{"compound": "Mg3Y3PtAuAl", "space_group": "P-6", "method": "MACE-MPA-0 (machine-learned potential)", "c44 [GPa]": 49.22, "Poisson's ratio (Voigt–Reuss–Hill average)": 0.324, "vL (polycrystal) [km/s]": 4.018, "polycrystalline transverse sound velocity [km/s]": 2.050, "elastic Debye temperature θD [K]": 241.0}
{"compound": "CrRh₆Ag", "space_group": "#123", "method": "SevenNet-l3i5 (machine-learned potential)", "c44 [GPa]": 96.24, "Poisson's ratio (Voigt–Reuss–Hill average)": 0.374, "vL (polycrystal) [km/s]": 5.643, "polycrystalline transverse sound velocity [km/s]": 2.527, "elastic Debye temperature θD [K]": 348.1}
{"compound": "MgGa₂S₄", "space_group": "#160", "method": "SevenNet-0 (machine-learned potential)", "c44 [GPa]": 18.38, "Poisson's ratio (Voigt–Reuss–Hill average)": 0.381, "vL (polycrystal) [km/s]": 5.218, "polycrystalline transverse sound velocity [km/s]": 2.287, "elastic Debye temperature θD [K]": 284.1}
{"compound": "CoNi₅Si₃", "space_group": "#119", "method": "PET-OMat-S (machine-learned potential)", "c44 [GPa]": 66.83, "Poisson's ratio (Voigt–Reuss–Hill average)": 0.342, "vL (polycrystal) [km/s]": 6.351, "polycrystalline transverse sound velocity [km/s]": 3.116, "elastic Debye temperature θD [K]": 450.6}
{"compound": "PbSe", "space_group": "#186", "method": "rev-vdW-DF2", "c44 [GPa]": 11.96, "Poisson's ratio (Voigt–Reuss–Hill average)": 0.282, "experimental value": "PbSe (Fm-3m): Poisson's ratio = 0.29 (300 K, from measured sound speeds, ultrasonic pulse-echo)"}
{"compound": "ScAgZnAl", "space_group": "#216", "system": "keeping the ScCuZnAl lattice", "method": "DFT-PBEsol", "c44 [GPa]": 91.75, "Poisson's ratio (Voigt–Reuss–Hill average)": 0.344, "vL (polycrystal) [km/s]": 5.782, "polycrystalline transverse sound velocity [km/s]": 2.817, "elastic Debye temperature θD [K]": 382.0}
{"compound": "MgAu5Ag2", "space_group": "I4/mmm", "method": "PET-OMAD-S (machine-learned potential)", "c44 [GPa]": 45.65, "Poisson's ratio (Voigt–Reuss–Hill average)": 0.370, "vL (polycrystal) [km/s]": 3.430, "polycrystalline transverse sound velocity [km/s]": 1.558, "elastic Debye temperature θD [K]": 204.2}
{"compound": "MgBi₂Te₄", "space_group": "#166", "method": "PET-MAD-S 1.6+D3(BJ) (machine-learned potential)", "c44 [GPa]": 21.05, "Poisson's ratio (Voigt–Reuss–Hill average)": 0.249}
{"compound": "BaFeTeO6", "space_group": "P312", "method": "DFT-PBEsol", "c44 [GPa]": 35.30, "largest on-site spin moment [μB]": 1.688, "Poisson's ratio (Voigt–Reuss–Hill average)": 0.317, "vL (polycrystal) [km/s]": 5.436, "polycrystalline transverse sound velocity [km/s]": 2.815, "elastic Debye temperature θD [K]": 386.2}
{"compound": "Xe", "space_group": "#225", "system": "at p = 4 GPa", "method": "rVV10", "c44 [GPa]": 16.70, "Poisson's ratio (Voigt–Reuss–Hill average)": 0.320}
{"compound": "ZnBi2PbO6", "space_group": "R3", "method": "MACE-MPA-0 (machine-learned potential)", "c44 [GPa]": 15.86, "Poisson's ratio (Voigt–Reuss–Hill average)": 0.405, "vL (polycrystal) [km/s]": 3.106, "polycrystalline transverse sound velocity [km/s]": 1.242, "elastic Debye temperature θD [K]": 170.4}
{"compound": "CoNi₂Ga", "space_group": "#123", "method": "SevenNet-l3i5 (machine-learned potential)", "c44 [GPa]": 102.2, "Poisson's ratio (Voigt–Reuss–Hill average)": 0.334, "vL (polycrystal) [km/s]": 5.528, "polycrystalline transverse sound velocity [km/s]": 2.760, "elastic Debye temperature θD [K]": 408.8}